Calculated properties

| Crystal | Space group | Theory | Remark | Total (electronic + ionic) dielectric constant |
|---|---|---|---|---|
| CdBaNaSb | F4̄3m, cubic | DFT (PBEsol) | doubtful | 52.7 |